First-principles data

Pb3Sn3SeS5 (space group Cm), +1.5% biaxial strain in the (100) plane, other dimensions held
functional: MACE-MPA-0 (machine-learned potential)
strain energy: 1.782 meV/atom
average in-plane stress (tensile positive): 0.652 GPa

K₂NaInI₄ (space group P2/m), +1.5% strain applied along the [010] axis
functional: DFT (PBEsol)
strain energy: 0.326 meV/atom
σ_uniaxial (tensile > 0): 0.175 GPa

β-PbO₂, +0.5% (110) biaxial strain
functional: PET-MAD-S 1.6+D3(BJ) (machine-learned potential)
strain energy: 0.821 meV/atom
average in-plane stress (tensile positive): 1.851 GPa

2H-WSe2 (space group P63/mmc), -1.5% uniaxial strain along [11-20]
functional: PET-OMAD-S+D3(BJ) (machine-learned potential)
strain energy: 2.757 meV/atom
σ_uniaxial (tensile > 0): -3.133 GPa